Simulation summary

At the HSE06 hybrid DFT level, lithium aluminum sulfate [C2, no. 5] shows an enthalpy of formation of -1.92 eV atom⁻¹.
According to DFT (PBE), Mn3Be [Pm-3n, no. 223] has an enthalpy of formation of -0.09 eV atom⁻¹.
At the r2SCAN meta-GGA level, KNaBe2F6 [P21] shows an enthalpy of formation of -3.34 eV atom⁻¹.
According to r2SCAN meta-GGA, MoBeB [Pnma] has an enthalpy of formation of -0.40 eV atom⁻¹.
At the r2SCAN meta-GGA level, KMg2N2 [C2/m, no. 12] shows an enthalpy of formation of -0.32 eV atom⁻¹.
According to r2SCAN meta-GGA, Th2Ru5B4 [Fmmm] has an enthalpy of formation of -0.58 eV atom⁻¹.
According to HSE06 hybrid DFT, Hg2TeI2 [Cc, no. 9] has an enthalpy of formation of -0.37 eV atom⁻¹.
According to DFT (PBE), spinel titanium disulfide has an enthalpy of formation of -1.28 eV atom⁻¹. In experiments on TiS2 (P-3m1), the formation enthalpy is -400.8 kJ/mol (298.15 K).
According to r2SCAN meta-GGA, LaCo3Cu2 [P6/mmm, no. 191] has an enthalpy of formation of -0.04 eV atom⁻¹.
At the DFT (PBE) level, K2NaYF6 [Fm-3m, no. 225] shows an enthalpy of formation of -3.30 eV atom⁻¹.
According to r2SCAN+rVV10, SrMn2Sb2 [P-3m1, no. 164] has an enthalpy of formation of -0.66 eV atom⁻¹.
At the r2SCAN meta-GGA level, ZrOsIr4 [P4/mmm, no. 123] shows an enthalpy of formation of -0.51 eV atom⁻¹.